Calculated properties

1. Ni(CH3CH(CH3)NCHCHNC(CH3)CH3) adsorbed on Ni/Si-terminated NiSi(010) (axes b < a < c): rev-vdW-DF2 minimum adsorbate–surface Ni–Si distance 2.20 Å, shortest nickel-nickel bond from adsorbate to surface 2.41 Å, minimum adsorbate–surface C–Si distance 1.98 Å, minimum adsorbate–surface N–Si distance 1.82 Å, minimum adsorbate–surface C–Ni distance 2.20 Å, max. C-C bond length (adsorbate) 1.54 Å